Within hybrid DFT (HSE06), marcasite-type ruthenium dinitride (+3% [001] uniaxial strain) is found to have a N(E) within ~0.2 eV of EF of 0.210 states/eV per atom, an E(ε) − E(0) of 7.861 meV per atom and a σ_uniaxial (tensile > 0) of 10.27 GPa.
Within BEEF-vdW, cobalt monoboride (space group Pnma, no. 62) is found to have a N(E) within ~0.2 eV of EF of 0.243 states/eV per atom.
Within vdW-DF2, NiAgCu2 (space group P4mm) (remark: doubtful: it relaxed to a cell whose proportions differ from the given one's by over 8%) is found to have a N(E) within ~0.2 eV of EF of 0.469 states/eV per atom and a mean magnitude of the group velocity on the Fermi surface of 5.150 10⁵ m/s.
lithium gallium telluride (space group P3m1, no. 156) (in the unit cell of LiAlTe2) was studied in PBEsol+D3(BJ), where its N(E) within ~0.2 eV of EF equals 0.219 states/eV per atom and its mean magnitude of the group velocity on the Fermi surface equals 3.618 10⁵ m/s.
MoPtNi2 (space group I4/mmm, no. 139) was studied in WC, where its N(E) within ~0.2 eV of EF equals 0.810 states/eV per atom and its mean magnitude of the group velocity on the Fermi surface equals 3.426 10⁵ m/s.
Mg2La3Ag (space group P4/mmm) was studied in optB88-vdW, where its N(E) within ~0.2 eV of EF equals 1.045 states/eV per atom.
Within hybrid DFT (HSE06), SrZrAu2 (space group P4/mmm, no. 123) (in the unit cell of SrZrPd2) is found to have a N(E) within ~0.2 eV of EF of 0.666 states/eV per atom.
Within SOGGA11, Sc3Sb2S (space group Immm) is found to have a N(E) within ~0.2 eV of EF of 0.382 states/eV per atom.
Within DFT-LDA, Pd3Si (space group Pm-3m, no. 221) is found to have a N(E) within ~0.2 eV of EF of 0.282 states/eV per atom, a mean magnitude of the group velocity on the Fermi surface of 2.431 10⁵ m/s, a GH of 78.46 GPa, a polycrystalline Young's modulus (Hill) of 210.9 GPa, an elastic constant C11 of 300.0 GPa and an elastic constant C12 of 188.6 GPa.
MgLaNiSi2 (space group I-4m2) was studied in r2SCAN+rVV10, where its N(E) within ~0.2 eV of EF equals 0.290 states/eV per atom.
ScNi4In (space group F-43m, no. 216) was studied in WC, where its N(E) within ~0.2 eV of EF equals 0.740 states/eV per atom.
PtIr3Ge2Si2 (space group Amm2, no. 38) was studied in hybrid DFT (HSE06), where its N(E) within ~0.2 eV of EF equals 0.382 states/eV per atom.